{"formula": "Zr3Ga", "sg": "Pm-3m", "xc": "r2SCAN", "zirconium 4d occupation number per atom": 3.1, "EF-referenced center of mass of the occupied Zr 4d partial DOS [eV]": -1.54, "gallium 4s occupation number per atom": 1.1, "EF-referenced center of mass of the occupied Ga 4s partial DOS [eV]": -6.80, "gallium 4p occupation number per atom": 2.5, "EF-referenced center of mass of the occupied Ga 4p partial DOS [eV]": -2.36}
{"formula": "AuTe₂Cl", "sg": "Cmcm", "xc": "r2SCAN+rVV10", "gold 5d occupation number per atom": 9.5, "EF-referenced center of mass of the occupied Au 5d partial DOS [eV]": -4.99, "tellurium 5s occupation number per atom": 1.9, "EF-referenced center of mass of the occupied Te 5s partial DOS [eV]": -11.98, "tellurium 5p occupation number per atom": 3.9, "EF-referenced center of mass of the occupied Te 5p partial DOS [eV]": -3.85}
{"formula": "Mn3O(SeO3)3", "sg": "C2/m", "xc": "r2SCAN+U", "manganese 3d occupation number per atom": 4.9, "EF-referenced center of mass of the occupied Mn 3d partial DOS [eV]": -3.86, "selenium 4p occupation number per atom": 2.0, "EF-referenced center of mass of the occupied Se 4p partial DOS [eV]": -6.10, "oxygen 2p occupation number per atom": 4.8, "EF-referenced center of mass of the occupied O 2p partial DOS [eV]": -4.20}
{"formula": "Ga₂Zn₂Ir₃", "sg": "R3̄m", "xc": "r2SCAN", "iridium 5d occupation number per atom": 8.3, "EF-referenced center of mass of the occupied Ir 5d partial DOS [eV]": -2.68, "zinc 3d occupation number per atom": 10, "EF-referenced center of mass of the occupied Zn 3d partial DOS [eV]": -7.04, "gallium 4s occupation number per atom": 1.2, "EF-referenced center of mass of the occupied Ga 4s partial DOS [eV]": -7.45}